{"compound": "NaLi2AlP2", "space_group": "I-42d", "method": "r2SCANh", "calculated minimum direct band gap [eV]": 2.50, "density [g/cm3]": 1.94}
{"compound": "tetragonal ZrGa", "space_group": "I41/amd, No. 141", "method": "GGA-PBE", "ΔH_f [eV per atom]": -0.64}
{"compound": "AgBiS2", "space_group": "P-31m", "method": "r2SCAN+D4", "density [g/cm3]": 7.11, "formation energy ΔE_cp relative to the most competing phases [meV atom⁻¹]": 67, "expt.": "AgBiS2 (matildite, P-3m1): density 7.07 g/cm³"}
{"compound": "orthorhombic Ca2Pd2Ge", "space_group": "Fdd2, No. 43", "method": "r²SCAN", "net spin moment [μ_B/atom]": 0.00}
{"compound": "cubic Na2LiGe", "space_group": "F-43m, No. 216", "method": "r²SCAN", "density [g/cm3]": 2.48, "formation energy ΔE_cp relative to the most competing phases [meV atom⁻¹]": 98, "cohesive energy [eV per atom]": 2.01, "density of states at the Fermi level [per eV per atom]": 0.58}
{"compound": "monoclinic MoSiO4", "space_group": "C2/m, No. 12", "method": "r²SCAN", "calculated energy band gap [eV]": 1.50}
{"compound": "rhombohedral PtGaAl", "space_group": "R-3m, No. 166", "method": "r²SCAN", "ΔH_f [eV per atom]": -0.81}
{"compound": "CdReF6", "space_group": "R-3", "method": "r²SCAN", "calculated minimum direct band gap [eV]": 2.53}